{"formula": "cubic RbTaF6", "sg": "Fm-3m", "xc": "r2SCAN meta-GGA", "r2SCAN electronic dielectric constant": 1.66}
{"formula": "tetragonal NaInTe2", "sg": "I4/mcm", "xc": "r2SCAN meta-GGA", "r2SCAN electronic dielectric constant": 8.19}